Compound  Symmetry  System  Method  Remark  Result
MgPd6Bi  P4/mmm  -  r²SCAN  -  compression modulus 145 GPa
In1 Zn1 Zr1  P6_3/mmc, hexagonal  -  r²SCAN  -  interband ε_2 at 0.5 eV 19; interband ε_2 at 0.75 eV 25; interband ε_2 at 1 eV 28; interband ε_2 at 1.25 eV 27; interband ε_2 at 1.5 eV 21; interband ε_2 at 2 eV 17
Mg4NiAu2  R-3m  -  r²SCAN  -  mean atomic volume 18.0 Å3/atom
epsilon-Tm2S3  -  -  r²SCAN shifted to the HSE06 gap  4f levels left out  threshold energy for direct absorption of 1 per micrometer 3.79 eV; theoretical offset of the absorption onset above the band gap 0.31 eV; threshold energy for direct absorption of 10 per micrometer 3.92 eV; linear absorption coefficient (direct transitions, 589 nm) 0.00 per μm; ideal solar cell efficiency for a 0.5 μm thick absorber with direct absorption only 0.2 %
Mg14 Ni1 Sn1  P-6m2, hexagonal  -  r²SCAN  -  mean atomic volume 21.1 Å3/atom
La3Si2  P4/mbm  -  r²SCAN  -  theoretical VBM–CBM gap 0.00 eV
Y6MgAl3  P21/m  -  r²SCAN  -  mean atomic volume 26.1 Å3/atom
TaS2Br  Cmcm  -  r²SCAN+rVV10  -  effective hole mass for density of states calculations 0.69 m_e; effective density of states in the valence band at room temperature 1.4e+19 cm⁻³; ΔE(VB1–VB2) 0.69 eV
Ir1 Ru1  Pmma, orthorhombic  -  r²SCAN  -  interband ε_2 at 0.5 eV 64; interband ε_2 at 0.75 eV 45; interband ε_2 at 1 eV 37; interband ε_2 at 1.25 eV 42; interband ε_2 at 1.5 eV 38; interband ε_2 at 2 eV 38
CsLi2(SH)3  P21/m  -  r²SCAN  -  theoretical smallest direct band-gap energy E_g,dir 4.20 eV
Ga1 Mn2 Ni3  P-3m1, trigonal  -  r²SCAN  -  400–700 nm absorption cross section per volume of a sphere in water in the small-particle limit 18 μm²/μm³; 700–1350 nm absorption cross section per volume of a sphere in water in the small-particle limit 8.7 μm²/μm³
Ag1 Br6 Li1 Tc1  P-31c, trigonal  -  r²SCAN+rVV10 shifted to the HSE06 gap  -  n_o(589 nm) 2.74; n (E ∥ c, λ = 589 nm) 2.83
Cr1 Te2  P6_3mc, hexagonal  -  r²SCAN+rVV10  -  formation enthalpy -0.35 eV per atom
As1 Cr1 Te1  Pca2_1, orthorhombic  -  r²SCAN  -  effective density of states in the valence band at room temperature 1.5e+19 cm⁻³; energy offset ΔE to the next same-spin valence band 0.19 eV; energy offset to the valence-band maximum of the other spin channel 0.16 eV
As4 Fe2 Hf2 Pd2 Zr1  Pm, monoclinic  -  r²SCAN  -  magnetization M 0.38 μB per atom
Cd1 Mg1 Te2  Amm2, orthorhombic  -  HSE06  -  theoretical VBM–CBM gap 2.23 eV
Sc3Ni2Cu  P4/mmm  -  r²SCAN  -  DOS at E_F 0.68 per eV per atom
Ir5 Ru1 Zr6  P2/m, monoclinic  193Ir Mössbauer resonance  r²SCAN  -  average isomer shift relative to Ir metal 1.41 mm/s
Br4 Ga1 Tl1  P2_1/c, monoclinic  -  r²SCAN+rVV10  -  formation enthalpy -1.00 eV per atom
LiSeBr4  P-1  -  r²SCAN+rVV10  -  mean atomic volume 27.4 Å3/atom
Hf5NbC5  C2/m  -  r²SCAN  -  reflectivity (450 nm) 42 %; reflectivity (550 nm) 46 %; reflectivity (633 nm) 49 %; reflectivity (650 nm) 49 %
Cu2 Se1 Sn1 Te3 Zn1  Cm, monoclinic  119Sn Mössbauer resonance  r²SCAN+rVV10  -  Sn Mössbauer isomer shift with respect to CaSnO3 or SnO2 2.05 mm/s; ΔE_Q(Sn) -0.23 mm/s; principal component of the electric field gradient at the tin site 2.60 ×10²¹ V/m²; Sn quadrupolar asymmetry parameter η_Q 0.65
Ag1 F6 Y1 Zn1  P-31c, trigonal  -  HSE06  -  theoretical smallest direct band-gap energy E_g,dir 4.60 eV; theoretical band gap with SOC 4.51 eV
Bi1 La2 Se1  R-3m, rhombohedral  -  r²SCAN+rVV10  -  rigidity modulus 34.3 GPa; elastic modulus 87.0 GPa; negative ratio of transverse to axial strain 0.27; ρ 7.32 g/cm^3; hydrostatic bulk modulus 62.8 GPa; universal anisotropy index A^U 2.0
Mn5 Mo1 Ti4  P4/mmm, tetragonal  -  r²SCAN  -  DOS at E_F 0.58 per eV per atom
Au1 Bi4 Pd1  P2_1/c, monoclinic  -  r²SCAN+rVV10  -  N_4d(E_F) of Pd in states/(eV·Pd atom) 0.23; N_5d(E_F) of Au in states/(eV·Au atom) 0.13; N_6s(E_F) of Bi in states/(eV·Bi atom) 0.047; N_6p(E_F) of Bi in states/(eV·Bi atom) 0.59
N1 Pt1 Ti2 Zr1  P4/mmm, tetragonal  -  r²SCAN  -  mean Bader basin volume V_Bader of Zr 12.7 Å³; mean Bader basin volume V_Bader of Ti 10.2 Å³; mean Bader basin volume V_Bader of Pt 29.7 Å³; mean Bader basin volume V_Bader of N 11.2 Å³
Ba3 O11 Sc2 Zn5  F-43m, cubic  -  r²SCAN  -  elastic constant C11 164 GPa; elastic constant C12 89.3 GPa; elastic constant C44 62.8 GPa
Bi4Ru2O11  P-1  99Ru Mössbauer spectrum  r²SCAN  -  average isomer shift relative to Ru metal 0.00 mm/s
Al1 La2 Ni8 Rh1  Cmmm, orthorhombic  -  r²SCAN  -  plasma frequency 3.00 eV; root-mean-square Fermi velocity 2.70 ×10⁵ m/s; λ × ρ_0 16.0 ×10⁻¹⁶ Ω m²; lowest free-carrier plasma energy 2.78 eV; plasma frequency along the direction where it is highest 3.13 eV; electrical resistivity times electron mean free path (ρ·λ) for transport along the best axis 14.6 ×10⁻¹⁶ Ω m²
Ag2 Y3 Zn9  Immm, orthorhombic  -  r²SCAN  -  compression modulus 87 GPa
CdNiRhF6  P-31c  -  r²SCAN+U  -  principal component of the electric field gradient at the rhodium site 20.1 ×10²¹ V/m²; Rh quadrupolar asymmetry parameter η_Q 0.32; principal component of the electric field gradient at the fluorine site -11.0 ×10²¹ V/m²; F quadrupolar asymmetry parameter η_Q 0.76